orthorhombic InNi₂Y₂ (space group Cmmm), (001) slab, top layer 2 Y, then Ni₂In / r2SCAN / work function: 3.19 eV
monoclinic Mg₂SrBa₈ (space group C2/m), (403̄) slab, top layer Ba₂Mg, then 2 Ba / r2SCAN / work function: 2.46 eV
orthorhombic Cu₅Mg₁₃Y₅ (space group Cmcm), (001) slab, top layer a half layer of Mg, then Mg and Mg / r2SCAN / work function: 3.35 eV
tetragonal Fe₂ErSi₂ (space group I4/mmm), (001) slab, top layer a half layer of Er, then Si / r2SCAN / work function: 2.68 eV
tetragonal Ga₅CoSm (space group P4/mmm), (100) slab, top layer SmCoGa₂, then 3 Ga / r2SCAN / work function: 3.94 eV
cubic Al₁₆Pd₇Sc₆ (space group Fm3̄m), (111) slab, top layer 3 Al, then Pd₄Al₂ / r2SCAN / work function: 4.48 eV
rhombohedral Ti₅C₄O (space group R3̄m), (101̄1) slab, top layer Ti, then C, Ti, O and C / r2SCAN / work function: 3.66 eV
monoclinic Mn₂Y₂B₂C (space group C2/m), (201̄) slab, top layer B, then Mn / r2SCAN / work function: 4.35 eV
cubic Sn₁₃Ru₄La₃ (space group Pm3̄n), (111) slab, top layer 3 Sn, then Sn and 3 Sn / r2SCAN / work function: 4.09 eV
hexagonal WC, (101̄0) slab, top layer C, then W / r2SCAN / work function: 5.40 eV; vs experiment: WC (P-6m2): work function 4.3 eV (approximate value)
orthorhombic GaPtCa (space group Pnma), (001) slab, top layer Ca, then Pt / r2SCAN / work function: 2.71 eV
SrPd2GaAl (space group P4/nmm), (101) surface, ending in 2 Sr over PdGa / r2SCAN / work function: 2.21 eV
L12 Cu₃Pt, (110) slab, top layer a half layer of PtCu, then 2 Cu / r2SCAN / work function: 4.71 eV
Co2HfAl (space group Fm-3m), (111) surface, ending in Hf over Co / r2SCAN / work function: 2.90 eV
hexagonal Y₂PTe (space group P6₃/mmc), (101̄0) slab, top layer Te (out of Y₂Te), then 2 Y (out of Y₂Te) and 2 P / r2SCAN+rVV10 / work function: 3.47 eV
Sr2Au4Ge3Si (space group P-4m2), (112) surface, ending in AuGe over Sr2Au2GeSi / r2SCAN / work function: 3.88 eV
tetragonal CoCaSi (space group P4/nmm), (001) slab, top layer Ca, then Si / r2SCAN+rVV10 / work function: 2.78 eV
tetragonal Rh₅Sc₃B₂ (space group P4/mbm), (100) slab, top layer B, then Rh / r2SCAN / work function: 4.38 eV
trigonal BiSnAu₄La₂ (space group P3̄m1), (101̄0) slab, top layer SnBi, then LaAu₂ / r2SCAN / work function: 4.46 eV
cubic SnCu₃ (space group Pm3̄m), (100) slab, top layer 2 Cu, then CuSn / r2SCAN / work function: 4.39 eV
Bi3PdO7 (space group C2221), (001) surface, ending in Bi2O3 over 2 O / r2SCAN / work function: 4.83 eV
RuIrPdPt (space group P4mm), (101) surface, ending in half a plane of Ru over Pt / r2SCAN / work function: 4.97 eV
tetragonal RhRuBaGe₂ (space group I4̄m2), (103) slab, top layer Ru, then Ge / r2SCAN / work function: 3.59 eV
hexagonal Co₃ScB₂ (space group P6/mmm), (112̄0) slab, top layer ScCoB₂, then 2 Co / r2SCAN / work function: 3.58 eV
Zr4CoP (space group P4/mcc), (001) surface, ending in half a plane of CoP over 4 Zr / r2SCAN / work function: 4.06 eV
WBe22 (space group Fd-3m), (111) surface, ending in 10 Be over 6 Be / r2SCAN / work function: 4.95 eV
TlFe2S2 (space group Cmcm), (011) surface, ending in S over S and Tl2Fe4 / r2SCAN / work function: 4.12 eV
AgZnAl2 (space group R-3m), (10-14) surface, ending in AgZnAl2 over AgZnAl2 / r2SCAN / work function: 4.27 eV
tetragonal Ga₃Mn (space group P4₂/mnm), (111) slab, top layer 2 Ga, then Mn / r2SCAN / work function: 4.38 eV
tetragonal La₂Te (space group I4/mmm), (001) slab, top layer La, then Te / r2SCAN+rVV10 / work function: 2.26 eV
tetragonal Nb₅Sr₂O₉ (space group P4/mmm), (001) slab, top layer a half layer of Sr, then O / r2SCAN / work function: 3.80 eV
Y3Co3Al (space group Cmcm), (001) surface, ending in Y over Co / r2SCAN / work function: 3.07 eV